## clean W(110) surface, reaction [C2H3O2]* + HfCp(NMe2)3 → NMe2* + [C2H3O2]Hf(C5H5)(NMe2)2* (HfCp(NMe2)3 = (cyclopentadienyl)tris(dimethylamido)hafnium) at a full inhibitor layer of acetic acid (bound by AcOH → C2H3O2* + ½ H2; 7.4 per nm²), less one molecule per cell,, lateral cell area 1.48 nm², under 10 Pa of gas
transition-state theory on optB88-vdW//r²SCAN+rVV10 results
remark: not checked against measurements; from a constrained structure, not a true saddle; with estimated vibrations
log10[k(250 °C)/s⁻¹] for the adsorbed precursor state reacting: -54.6

## In2O3 in the amorphous phase, In atom (bonded to 5 O; 3.61 Å from the defect) at an O vacancy (charge 0; the missing O was bonded to 3 In; nearest metals In at 1.5 Å, In at 2.0 Å, In at 2.3 Å, In at 3.4 Å and In at 3.6 Å)
LAK on r²SCAN geometries results
remark: such values missed their lab check, which had only other elements; a learned potential made the glass; it may ionize in a larger cell
indium-115 quadrupolar coupling C_Q: -223 MHz

## cubic TaC (tantalum carbide) (No. 225), cleavage along the (110) plane, stepped cleavage surface, 4.46 Å × 6.31 Å surface cell
r²SCAN+rVV10 on r²SCAN geometries results
remark: not checked against measurements; may depend on the slab's thickness; r2SCAN probably overstates the clean faces' magnetism
relaxed work of separation W_sep for the lowest-energy structure found with r2SCAN (both surfaces combined): 5.84 J m-2

## a free-standing (100) film of 6 cation layers cut from polar orthorhombic (Pca21) ZrO2, polar axis c, 1×2 cell, bare, doped with 2 Gd for Zr and 1 O vacancy per 51 Å² cell, dopants in the outermost cation layer
PBEsol on r²SCAN+rVV10 geometries results
remark: the same calculation in r2SCAN+rVV10 missed its lab check; the doped film is only metastable; the doped film is only metastable with the dopants in the middle
segregation energy relative to the film center (negative if favorable): -0.464 eV per Gd

## NiSi2(111) slab with one Cu atom substituted at the Ni site 0.7 Å below its Si-terminated surface
rev-vdW-DF2 results
remark: this method missed its lab check on pure metals
E_f(Cu_Ni) vs. solid Cu and FM bulk Ni: 1.47 eV
energy change on moving the impurity to this site from an equivalent site 3.8 Å below the surface: -0.36 eV

## cubic YAl2 (No. 227), native aluminum interstitial (Al_i)
LAK + defect scattering theory results
remark: not checked against measurements; a host atom left its site as it relaxed
specific residual resistivity (dilute limit): 34.9 μΩ cm per at.%

## thermal RhSi ALD (first pulse: RhH(PF3)4, second pulse: Si3H8, substrate: Si-terminated RhSi(011), prototype: MnP, axes: b < a < c), doses: 10 Pa for 2 s then 100 Pa for 10 s, with 5 s purges
a mean-field microkinetic model on optB88-vdW//rev-vdW-DF2 (worse than guessing on published processes) results
remark: this model missed its lab check; growth from the precursor alone may be false; self-limited growth, with solid SiP favoured
net areal density of Rh atoms added per cycle at 400 °C: 0.40 atoms/nm²
net areal density of Si atoms added per cycle at 400 °C: 0.53 atoms/nm²

## the gas-phase dissociation RuFCl2 → RuFCl + Cl
PBE0-D3(BJ)//ωB97X-D3(BJ) results
remark: not checked against measurements
bond dissociation energy (BDE) at 0 K: 2.46 eV

## orthorhombic IrSi (iridium monosilicide) (No. 62), (001)-oriented surface, outer planes as cut: Si/Ir/Ir/Si at depths of 0.0/0.9/1.4/2.3 Å, axes: 5.6 × 3.3 × 6.3 Å
RPBE//rev-vdW-DF2 results
remark: not checked against measurements
surface formation energy: 2.0 J m-2

## Si(100)(2×1) with two H atoms per dimer (one on each Si), etch step (*Si)2(*SiH)Si(CH3) + H2O(g) → (*Si)2Si(CH3)(OH) + *SiH2 (H2O breaking the Si-Si dimer bond), cell area 1.18 nm²
HSE06-D3(BJ)//r²SCAN+rVV10 results
remark: its k-points omit Γ, so the gap may be too wide
calculated energy gap Eg of the thin slab with its surface states prior to the reaction: 2.11 eV
highest occupied orbital energy of the initial slab on the absolute vacuum scale: -5.35 eV
lowest unoccupied level of the slab relative to the vacuum level before reaction: -3.24 eV
calculated energy gap Eg of the thin slab with its surface states at the transition state: 2.09 eV
calculated bandgap of the thin slab with surface states in the adsorbed-product configuration: 2.15 eV

## SiCl on a C54 TiSi2(131) surface terminated by both Si and Ti atoms (indexed with a < b < c)
rev-vdW-DF2 results
remark: some starts fell apart, so it may be short-lived
shortest bond from adsorbate Si to surface Si: 2.36 Å
shortest Si-Ti distance (adsorbate Si, surface Ti): 2.77 Å
internal Si-Cl bond length of the adsorbate: 2.09 Å

## 2H-aluminum nitride, silicon substituting for nitrogen (Si_N), charge +1, spin 1, about Cs symmetry, nucleus: N with 4 Al at 1.88 to 1.91 Å, 3.25 Å from the atom with the most spin
DD-PBE0 on HSE06 geometries results
isotropic part of the nitrogen-14 hyperfine tensor: 3.61 MHz
¹⁴N anisotropic hyperfine constant b (A∥ = a + 2b): 1.10 MHz
¹⁴N NQCC: 0.34 MHz
Voronoi spin population of the atom: 0.042 electrons

## Be-doped zinc-blende ZnO (41.7% of cations replaced), relaxed lattice parameters and positions (zero stress), one Zn28Be20O48 SQS, no configurational averaging
r²SCAN+rVV10 results
effective coordination number of Zn: 4.0
average bond distance of Zn to its bonded neighbors: 1.949 Å
effective coordination number of Be: 4.0
average bond distance of Be to its bonded neighbors: 1.681 Å
effective coordination number of O: 3.3
average bond distance of O to its bonded neighbors: 1.780 Å

## isolated neutral Cr–W diatomic system, classical trajectories on the repulsive branch of the lowest potential curve found, at the stated c.m. energy
scalar-relativistic PBE0 results
remark: not checked against measurements
σMT(E = 100 eV): 3.79 Å²
σMT(E = 300 eV): 2.55 Å²
σMT(E = 1000 eV): 1.50 Å²
σMT(E = 3000 eV): 0.826 Å²

## the gas-phase dissociation MePO3H2 → CH3PO2OH + H, parent molecule: methylphosphonic acid
ωB97M-V//ωB97X-D3(BJ) results
remark: not checked against measurements
bond dissociation energy (BDE) at 0 K: 4.85 eV

## β-Si3N4(0001) functionalized with NH2 at 6.0/nm² and NH at 6.0/nm², band of the rock of NH2 bonded to Si (4 modes per cell) at the reacting site before the step N-H* + Hf(MeCp)2Me(OMe) → N-Hf(MeCp)2(OMe)* + CH4, 1.5 nm² surface cell
r²SCAN+rVV10 results
remark: such values missed their lab check in r2SCAN+rVV10
harmonic wavenumber of the lowest mode in the band: 854 cm-1
maximum harmonic wavenumber among the band's modes: 897 cm-1
harmonic frequency (E ⊥ surface): 885 cm-1
ν̃_harm for in-plane polarised light: 870 cm-1